Compound, Symmetry, Case, Method, Remark, Result
InGaZnO4, P2/m, "interstitial F, with its cations ordered, net spin 2 μB at charge +1 and 1 μB at charge 0, in a metastable form at charge 0", DD-r²SCAN, the same atoms are lower as another defect, (0/+) charge transition level above the VBM 1.04 eV; (0/+) charge transition level below the CBM 3.04 eV
beta-gallium oxide, "C2/m, No. 12", "chromium replacing gallium (Cr(Ga)), 4i site, CN = 6 (O), mean d = 2.00 Å", DFT-HSE06, less sure for a partly filled d or f shell; the host's gap may be too narrow; this method missed its lab check, (0/+) charge transition level above the VBM 1.22 eV; (0/+) charge transition level below the CBM 3.01 eV
diamond cubic silicon, -, "antimony substitutional next to an interstitial chlorine atom (Sb(Si)–Cl(i)), spin-polarized, total moment 1 μB at charge state +1 and 0 μB at charge state 0, not the lowest-energy structure but a metastable one at charge state 0", DD-r²SCAN, one charge is never the lowest (negative U); the pair isn't bound at some charges, (0/+) charge transition level above the VBM 0.79 eV; (0/+) charge transition level below the CBM 0.36 eV
anatase TiO2, I41/amd, interstitial Ta, DD-RSH-CAM, "a lower state may be missing; spin-orbit coupling matters here, and is left out; less sure for a partly filled d or f shell; an unsure finite-size correction; this method missed its lab check", (4+/5+) charge transition level above the VBM 3.90 eV; (4+/5+) charge transition level below the CBM 0.76 eV